Simulation summary

1. 4H-SiC [P6<sub>3</sub>mc, hexagonal], defect pair of a magnesium substitutional on silicon and a vanadium substitutional on silicon, 4H polytype, charge +1, spin 1, on the hexagonal site of Si and the quasi-cubic site of Si, about Cs symmetry: r²SCAN on HSE06 geometries total spin population on the C atoms 1.86 electrons, total spin population on the Mg atoms 0.09 electrons, total spin population on the Si atoms 0.06 electrons, total spin population on the V atoms -0.01 electrons